Calculated properties

DFT-r2SCAN predicts that the (100) surface of Co5Ni4 (space group I4/mmm) (ending in Co2Ni over CoNi2) has a work function Φ of 4.44 eV.

DFT-r2SCAN predicts that V3CP(100) (space group Cmcm, #63) (V3CP-terminated, with V3CP beneath) has a work function Φ of 4.00 eV.

DFT-r2SCAN gives the (10-10) surface of Cr2GaN (space group P63/mmc) (ending in Ga over 2 Cr) a work function Φ of 4.15 eV.

DFT-r2SCAN gives AlGa4Fe(110) (space group I4/mcm, #140) (terminated by 2 Ga, with Ga beneath) a work function Φ of 4.50 eV.